First-principles data

amorphous InGaZnO4 generated with a cooling rate of 270 K/ps, In atom (with a share of the trapped electrons; neighbours O at 2.10, 2.11, 2.12 and 2.51 Å; nearest metal Ga at 2.76 Å; 1.8 Å from the defect) at an O vacancy (charge 0; the missing O was bonded to 1 In, 1 Ga and 2 Zn; nearest metals Ga at 1.7 Å, In at 1.8 Å, Zn at 2.5 Å, Zn at 2.6 Å and Ga at 3.4 Å); LAK on r2SCAN geometries (remark: such values missed their lab check, which had only other elements; a learned potential made the glass); quadrupole coupling constant C_Q of ¹¹⁵In -208 MHz; electric-field-gradient (EFG) asymmetry η 0.82